Calculated properties

r2SCAN predicts that a Zn atom (bonded to 4 O; to 5 O without the defect; 2.65 Å from the defect) at an O vacancy holding one H (charge +1; as H on metal; the missing O was bonded to 2 Ga and 1 Zn; nearest metals Ga at 1.9 Å, Zn at 2.7 Å, Ga at 3.1 Å, Zn at 3.2 Å and Ga at 3.3 Å) in amorphous InGaZnO4 of low density (5.24 g/cm³) (remark: not checked against measurements; a learned potential made the glass; without the cell's charged background, about 0.2 eV higher per unit of positive charge; with the core hole its sign may differ) has an initial-state Zn 1s core-level shift (CLS) from the mean Zn binding energy in the defect-free film of 0.47 eV and an initial-state Zn 1s core-level shift (CLS) from the same atom's binding energy in the pristine structure of 0.27 eV.